Simulation summary

We ran r²SCAN on CaGeB2O6 (C2/c) and found that its energy of formation is -2.50 eV per atom.